Simulation summary

wurtzite GaN in P63mc, native nitrogen interstitial adjacent to a phosphorus-on-nitrogen substitution, charge 0, spin 1/2, about Cs symmetry, nucleus: Ga with 4 N at 1.93 to 1.96 Å, 5.07 Å from the atom with the most spin, mean of 2 alike | DD-PBE0 on HSE06 geometries (remark: the isotropic part lacks core polarization) | Fermi contact term for ⁶⁹Ga 24.9 MHz | ⁶⁹Ga anisotropic hyperfine parameter b (A∥ = a + 2b) 1.97 MHz
β-Ga2O3, iridium-on-gallium substitution, charge +1, spin 1/2, on the Ga site with 6 O at a mean 2.00 Å, about Cs symmetry, nucleus: Ga with 6 O at 1.92 to 2.10 Å, 3.1 Å from the atom with the most spin, mean of 2 alike | DD-PBE0 on HSE06 geometries (remark: the isotropic part lacks core polarization) | Fermi contact term for ⁶⁹Ga -9.03 MHz | ⁶⁹Ga anisotropic hyperfine parameter b (A∥ = a + 2b) 0.42 MHz